Computed values

Task: estimate the rev-vdW-DF2 result for Ta(N(CH3)2)2(NH3) adsorbed on N-terminated ε-TaN(10-11).
Answer: d_max(Ta-N) within the adsorbate 2.25 Å and d_max(C-N) within the adsorbate 1.48 Å